Sn3Si3C4Ge2 [P3m1, no. 156], pressurized to 3 GPa / PBEsol / near-Fermi-level density of states (DOS, window half-width ≈ 0.4 eV): 0.140 states/eV per atom
ZnTiP2O8 [C2/m] / MACE-MPA-0 (machine-learned potential) / Hill-averaged shear modulus GH: 32.46 GPa / E_VRH: 78.19 GPa / Poisson's ratio νH in the Hill approximation: 0.204 / isotropic aggregate VP: 5.118 km s⁻¹ / transverse elastic wave velocity in the polycrystal: 3.120 km s⁻¹ / elastic-constant Debye temperature TD: 441.1 K
RuAg [P4/mmm, no. 123] / LDA / near-Fermi-level density of states (DOS, window half-width ≈ 0.2 eV): 1.384 states/eV per atom / mean Fermi speed: 3.713 10⁵ m/s
MnAg2Sr2O2Se2 [I4/mmm, no. 139] / MACE-MPA-0 (machine-learned potential) / Hill-averaged shear modulus GH: 28.79 GPa / E_VRH: 73.96 GPa / c11: 107.8 GPa / c12: 46.25 GPa / c13: 33.15 GPa / c33: 82.31 GPa
Co3Fe2Pd2 [R3m, no. 160] / PBEsol / near-Fermi-level density of states (DOS, window half-width ≈ 0.2 eV): 1.042 states/eV per atom / spin polarization ratio near the Fermi energy: -62.69 % / largest atomic spin magnetic moment: 2.776 μ_B
Cu2Ca2AsSb [Ama2, no. 40] / HSE06 / theoretical energy band gap: 0.4 eV
RuSrBa2S6 [I4/m, no. 87], pressurized to 3 GPa / PBEsol (remark: doubtful: the average over energy may be far from the value at the Fermi level itself, and can even change the other way) / near-Fermi-level density of states (DOS, window half-width ≈ 0.2 eV): 0.544 states/eV per atom
PbSi5Se8 [C2/m, no. 12] / rVV10 / V/N: 23 A^3/atom
Fe3Al2Ge [R-3m, no. 166] / PET-OMat-S (machine-learned potential) (remark: not the ground state) / Hill-averaged shear modulus GH: 70.44 GPa / E_VRH: 179.7 GPa / c11: 238.7 GPa / c12: 76.68 GPa / c13: 73.14 GPa / c33: 281.1 GPa
InGdCl6 [C2/c, no. 15] / r²SCAN+D3(BJ) / net magnetic moment μ: 0.9 μ_B/atom
La2Cu6Al [P-3m1] / r2SCAN / V/N: 17 A^3/atom
YBr3 [R-3, no. 148] / r²SCAN+D3(BJ) / bulk modulus: 12 GPa
GaTaY [P4/nmm, no. 129] / AM05 / V/N: 21 A^3/atom
NbPd [P4/mmm] / MACE-MPA-0 (machine-learned potential) (remark: without LO-TO splitting) / ω_max(Γ): 194 cm^-1
Sn6H18F2N2Pd [C2/m, no. 12] / r²SCAN+rVV10 / V/N: 15 A^3/atom
YSc2Al2N5 [R3m] / PET-OMAD-S (machine-learned potential) / ΔEf: -1.6 eV atom⁻¹
Mn4As3 [C2/m, no. 12] / PBEsol (remark: not the ground state) / a-axis length: 12.31 Å / b lattice parameter: 3.491 Å / c-axis length: 9.248 Å / density: 7.691 g/cc / average nearest-neighbor distance ⟨dNN⟩: 2.420 Å / angle between the a and c axes of the conventional cell: 105.0 °
Nb2C [P-3m1, no. 164], sheared by +1.2% between the [1-100] and [11-20] axes / HSEsol / near-Fermi-level density of states (DOS, window half-width ≈ 0.2 eV): 0.228 states/eV per atom / mean Fermi speed: 3.776 10⁵ m/s / strain energy per atom: 0.758 meV per atom / shear stress σs: 1.628 GPa
NbMoS4 [Amm2, no. 38] / PET-OMAD-S (machine-learned potential) (remark: doubtful: it includes the strain energy of another functional's geometry) / configurational energy (Pmmn ordering taken as zero): 23.18 meV per atom
Zr4SnC2Sb [P-6m2] / PET-OMat-S (machine-learned potential) / ΔEf: -0.8 eV atom⁻¹
CuNi2Au4Co [P4mm, no. 99] / r2SCAN (remark: doubtful) / V/N: 14 A^3/atom
Cu2KRb3Sb2 [Pm, no. 6] / PBEsol (remark: doubtful) / orientationally averaged effective hole mass (harmonic average): 1.859 m₀
Au3Ag4Cu2Bi3 [P3m1] / PBEsol / theoretical energy band gap: 0.0 eV
La4MgIn3 [R-3m] / PBEsol / V/N: 30 A^3/atom
PdCrSe4 [P2/m], spins ferromagnetic / mBEEF (remark: doubtful: it includes the strain energy of another functional's geometry) / ΔEf: -0.4 eV atom⁻¹
CaPbZn2O2S2 [P3m1], on the lattice of SrPbZn2O2S2 / HSE06 / theoretical lowest direct band-gap energy E_dir: 3.265 eV
Ni3PdPtFe5 [Amm2, no. 38] / HSE12s / theoretical energy band gap: 0.0 eV
FeNaSb2O6 [R3, no. 146] / PET-OMat-S (machine-learned potential) (remark: not the ground state) / bulk modulus: 43 GPa
TiSn2HfS8 [C2/m, no. 12] / PET-OMAD-S (machine-learned potential) / ΔEf: -0.9 eV atom⁻¹
LaY2O4 [Cmcm], on the lattice of LaSc2O4 / r2SCAN / average nearest-neighbor distance ⟨dNN⟩: 2.189 Å / average distance from the Y site to its 6 nearest neighbors: 2.213 Å
SnCdPbS3 [Imm2, no. 44] / r2SCAN / orientationally averaged effective hole mass (harmonic average): 0.238 m₀
Sn2CsBr5 [I4/mcm, no. 140], +3% strain applied along the [110] axis / PBEsol (remark: doubtful) / effective mass of electrons: 0.40 m₀